{"compound": "Mo(CH2CHCH2)4(ads) → Mo(CH2CHCH2)3(ads) + CH2CHCH2(ads) on H-covered Mo(110), initial H coverage 11.4 atoms nm⁻²", "system": "1.75 nm² surface supercell", "method": "RPBE//rev-vdW-DF2", "transition-state destabilisation relative to the clean surface, both energies referenced to the gas (positive = less stable) [eV]": 1.49}
{"compound": "InN(0001)-2×2, N adatom structure, H-covered", "system": "reaction AlCl3(g) + H* → AlCl2* + HCl(g) (exchange with a surface group; the molecule's Cl atom bonds to the surface group's H atom, and the rest of the molecule stays on the surface) at a surface N adatom, surface cell area 1.30 nm²", "method": "r²SCAN+rVV10", "remark": "not checked against measurements", "energy of adsorption before reaction, with negative values for bound states [eV]": -3.29, "E_rxn (separated products vs. separated reactants) [eV]": 0.22, "pre-desorption reaction energy, from separated reactants to adsorbed products [eV]": -0.24, "energy needed to release the adsorbed product into the gas phase [eV]": 0.46}
{"compound": "gas-phase dissociation Zr(OMe)4(SMe2) → Zr(OMe)3(SMe2) + OCH3", "method": "PBE0-D3(BJ)//ωB97X-D3(BJ)", "remark": "not checked against measurements", "dissociation energy at 0 K [eV]": 4.60}
{"compound": "rutile SnO2", "space_group": "No. 136", "system": "pair made of gallium replacing tin and indium replacing tin, charge -1, spin 1/2, about Cs symmetry, nucleus: Sn with 6 O at 2.01 to 2.16 Å, 2.16 Å from the atom with the most spin", "method": "PBEsol on HSE06 geometries", "remark": "the isotropic part lacks core polarization", "Fermi contact term of the ¹¹⁹Sn hyperfine interaction [MHz]": 171, "¹¹⁹Sn dipolar hyperfine coupling T (A∥ = a_iso + 2T) [MHz]": 4.79}
{"compound": "C", "space_group": "No. 227", "system": "pair made of oxygen on a lattice site and sulfur on a lattice site, charge +2, atom: S with 3 C at 1.68 Å and 1 O at 2.17 Å, part of the defect", "method": "r²SCAN ΔSCF", "remark": "such values missed their lab check, which had only other elements; one k-point can split like atoms by about 0.3 eV", "S 2p core-level binding energy shift relative to substitutional S on the C site in charge state +2 [eV]": -2.75, "initial-state S 2p binding-energy shift with respect to the S_C defect with charge +2 [eV]": -3.07, "S 2p XPS shift due to final-state effects (referenced to sulfur substituting for carbon in the +2 charge state) [eV]": 0.32}
{"compound": "hydroxylated anatase TiO2(001), with 4.7 terminal OH per nm²", "system": "Ti atom (in C2H8NOTi; bonded to O and N, and to 2 O of the surface) of the adsorbed product of the step (O)2Ti(NMe2)2* + H2O → (O)2Ti(NMe2)(OH)* + HNMe2 (earlier: Ti(NMe2)4 binds at O-H and loses NMe2 as HNMe2, then the grafted group loses NMe2 as HNMe2 to another O-H), coverage 0.78 per nm²", "method": "PBEsol ΔSCF on r²SCAN+rVV10 geometries", "remark": "its lab check passed, but had no case like this; the real surface's full reconstruction is left out; one NMe2 had taken a further hydrogen beforehand, which the equation doesn't show; the product may have lower forms; less sure, as electrons probably drifted into a level that the hole pulls down; less sure for a transition metal in a compound", "Ti 2p3/2 core-level shift with respect to the substrate line [eV]": -0.17}
{"compound": "homogeneous gas reaction in which AlH(CH3)2 and SiH(CH3)3 swap ligands to yield AlH2(CH3) and Si(CH3)4", "method": "PBE0-D3(BJ)//ωB97X-D3(BJ)", "remark": "not checked against measurements", "ΔHr(T = 298 K) [kJ mol⁻¹]": -1.8}
{"compound": "gas-phase ion-pair formation e⁻ + Sn(OH)(iPr-amd) → Sn(iPr-amd)⁺ + OH⁻ + e⁻", "system": "iPr-amd: N,N'-diisopropylacetamidinato", "method": "ωB97M-V//ωB97X-D3(BJ)", "remark": "not checked against measurements", "thermochemical threshold at 0 K [eV]": 7.71}
{"compound": "F/Si(111)", "system": "reaction H(g) + F* → HF(g) (abstraction by a radical) at a surface Si atom, surface cell area 1.15 nm²", "method": "RPBE//r²SCAN+rVV10", "remark": "r2SCAN+rVV10 missed its lab check on barriers", "barrier height referenced to the adsorbed state [eV]": 0.72, "energy of the transition state above the separated reactants [eV]": 0.78, "reverse barrier from the adsorbed products [eV]": 1.29, "maximum uphill energy along the full pathway through desorption, from any state to any later one [eV]": 0.78}
{"compound": "intermediate of the gas-phase ligand exchange Cu(P(CH3)3)(acac) + Al(CH3)3 → Cu(P(CH3)3)(CH3) + Al(acac)(CH3)2", "system": "singlet, with both the old and the new bonds, off the path; acac: acetylacetonate", "method": "r²SCAN-D4//ωB97X-D3(BJ)", "remark": "not checked against measurements", "298 K enthalpy referenced to the isolated reactants [kJ mol⁻¹]": -118.9}
{"compound": "cubic Y2O3", "system": "pair made of nitrogen replacing oxygen and an yttrium-site vacancy, charge -3, spin 1/2, on the Y site with 6 O at a mean 2.28 Å, about C1 symmetry, nucleus: Y with 1 N at 2.23 Å and 5 O at 2.23 to 2.43 Å, 2.23 Å from the atom with the most spin", "method": "DFT-HSE06", "remark": "the isotropic part lacks core polarization", "yttrium-89 principal hyperfine coupling closest to zero [MHz]": 8.68, "⁸⁹Y hyperfine A-tensor eigenvalue of second-largest magnitude [MHz]": 10.2, "largest-magnitude principal component of A(⁸⁹Y) [MHz]": 11.0}
{"compound": "amorphous Ga-Zn oxide (Ga:Zn = 1:2)", "system": "Zn atom (bonded to 3 O at 1.89 to 1.96 Å), defect-free, quenched sample 6", "method": "DFT-r2SCAN", "remark": "such values missed their lab check; a learned potential made the glass", "zinc-67 quadrupolar coupling C_Q [MHz]": 48.2, "η (EFG)": 0.36}